bare Mo(110) slab, reaction Ru(EtCp)2 → C14H17Ru* + H* (by C-H scission; Ru(EtCp)2 = bis(ethylcyclopentadienyl)ruthenium) at a full inhibitor layer of acetic acid (bound by AcOH → C2H3O* + O* + ½ H2; 3.9 per nm²), 1.54 nm² cell / r2SCAN+rVV10 / q_Bader of the reacting Mo atom at the transition state: 0.40 e / q_Bader of the reacting C atom at the transition state: -0.37 e / q_Bader of the reacting H atom at the transition state: -0.14 e